Calculated properties

Si-I, Va_Si–Se_Si center, charge 0, spin 1, about C3v symmetry, nucleus: Si with 4 Si at 2.36 to 2.37 Å, 3.99 Å from the atom with the most spin, mean of 6 alike / HSE (remark: the ground state is unsure; the isotropic part lacks core polarization) / isotropic ²⁹Si hyperfine coupling a: -12.4 MHz / axial ²⁹Si hyperfine coupling b (A∥ = a + 2b): -2.03 MHz
hydroxylated monoclinic HfO2(001), with 7.6 bridging OH per nm², reaction O-H* + AlMe3 → O-AlMe2* + CH4 (first ligand exchange), simulation cell of area 1.06 nm² / transition-state theory on rev-vdW-DF2//r²SCAN+rVV10 (remark: r2SCAN+rVV10 missed its lab check on barriers) / log10 of the rate constant of crossing the barrier in s⁻¹ (from the adsorbed state, 100 °C): 9.4 / log10 of the rate constant of crossing the barrier in s⁻¹ (from the adsorbed state, 200 °C): 10.3 / log10 of the rate constant of crossing the barrier in s⁻¹ (from the adsorbed state, 300 °C): 10.9 / log10 of the rate constant of crossing the barrier in s⁻¹ (from the adsorbed state, 400 °C): 11.3
amorphous 1:1:4 indium-gallium-zinc oxide, Zn atom (bonded to 4 O at 1.91 to 2.00 Å), melt-quench model no. 2, without defects / r²SCAN (remark: such values missed their lab check; a learned potential made the glass) / quadrupole coupling C_Q of ⁶⁷Zn: -19.5 MHz / field-gradient asymmetry η: 0.56
one Cl2 molecule on free-standing nanoporous graphene (one C6 ring removed, 6 pore-edge C atoms replaced by O) / transition-state theory on rev-vdW-DF2 on r²SCAN+rVV10 geometries (remark: not checked against measurements; rough, by a factor of ten or more; no tunnelling) / log10 of the rate of crossing the barrier through the sheet in s⁻¹ (per opening, from the gas at 1 bar, 25 °C): -3.9 / log10 of the rate of crossing the barrier through the sheet in s⁻¹ (per opening, from the gas at 1 bar, 400 °C): 1.1
(1 0 1) MoSi2 surface (space group I4/mmm, #139), outer planes as cut: Mo/Si/Si/Mo at depths of 0.0/1.0/2.0/3.0 Å, axes: 3.2 × 3.2 × 7.9 Å / RPBE//rev-vdW-DF2 (remark: not checked against measurements) / surface energy (at mid-range chemical potentials): 3.4 J/m2
isolated neutral Ti–In diatomic system, lowest unrestricted SCF solution located / scalar-relativistic r²SCAN / net number of unpaired spins (1.3 Å apart): 5 / net number of unpaired spins (1.4 Å apart): 5 / net number of unpaired spins (1.5 Å apart): 5 / net number of unpaired spins (1.6 Å apart): 3 / net number of unpaired spins (2 Å apart): 5 / net number of unpaired spins (2.2 Å apart): 5
NH2-covered Mo(110), A = 1.12 nm² / RPBE//rev-vdW-DF2 / mean formation energy per adsorbate (0.9 per nm², against NH3(g) and H2(g)): -0.73 eV / mean formation energy per adsorbate (3.6 per nm², against NH3(g) and H2(g)): -0.71 eV / mean formation energy per adsorbate (5.3 per nm², against NH3(g) and H2(g)): -0.70 eV / mean formation energy per adsorbate (7.1 per nm², against NH3(g) and H2(g)): -0.68 eV / mean formation energy per adsorbate (8.0 per nm², against NH3(g) and H2(g)): -0.58 eV / mean formation energy per adsorbate (8.9 per nm², against NH3(g) and H2(g)): -0.49 eV
low quartz (SiO2), O_i–Zr_Si center, charge -2, atom: Zr with 5 O at 1.96 to 2.04 Å, part of the defect / r²SCAN / Bader charge of Zr (ground state): 2.68 e
N vacancy in the near-interface region of Si3N4 on polar-face GaN, 1.2 Å into the amorphous Si3N4 from interface 1, the Ga face, (0001), of GaN against Si3N4, at a site bonded to 1 Ga + 2 Si, Fermi level at the VBM of GaN, against N2 molecules / HSE (remark: one site in one model; not checked against measurements) / formation energy (charge +3): -0.33 eV / formation energy (charge +2): 0.83 eV / formation energy (charge +1): 1.39 eV / formation energy (charge 0): 4.10 eV / formation energy (charge -1): 7.00 eV
the reaction CH3CNH* → CH2CNH* + H* on Rh(111) / harmonic transition-state theory on RPBE//rev-vdW-DF2 / log10 of the forward rate constant in s⁻¹ (200 °C): 3.4 / log10 of the forward rate constant in s⁻¹ (300 °C): 5.0 / log10 of the forward rate constant in s⁻¹ (400 °C): 6.2 / log10 of the backward rate constant in s⁻¹ (300 °C, per site at unit coverages): 7.6
amorphous 2:3:1 indium-gallium-zinc oxide, O atom (bonded to 3 In and 1 Ga; 2.79 Å from the defect) at an O vacancy holding one H (charge -1; as H on metal; the missing O was bonded to 2 In, 1 Ga and 1 Zn; nearest metals In at 1.5 Å, In at 1.8 Å, In at 2.6 Å, In at 2.8 Å and Ga at 3.4 Å) / HSE06 on r²SCAN geometries (remark: such values missed their lab check; a learned potential made the glass; metals trap two of the electrons, and in HSE06 such forms are almost never as stable as charge +1) / quadrupole coupling C_Q of ¹⁷O: -3.62 MHz
dissociation of adsorbed CH3CH2CHC into adsorbed CH2CH2CHC and H on Ru(0001) / rev-vdW-DF2 / C-H distance in the transition state (breaking bond): 1.58 Å / magnitude of the transition state's imaginary frequency (rigid slab): 986 cm-1 / net Bader charge on the adsorbate in the transition state: -0.64 e / zero-point correction to the forward barrier: -0.15 eV